DFT results

1. diamond cubic Si, As_Si–Pt_Si, charge 0, spin 1/2, about Cs symmetry, nucleus: Si with 1 Pt at 2.33 Å and 3 Si at 2.33 to 2.40 Å, 2.33 Å from the atom with the most spin, mean of 2 alike: DD-PBE0 on HSE06 geometries (remark: the isotropic part lacks core polarization) isotropic ²⁹Si hyperfine coupling a -76.7 MHz, axial ²⁹Si hyperfine coupling b (A∥ = a + 2b) -15.6 MHz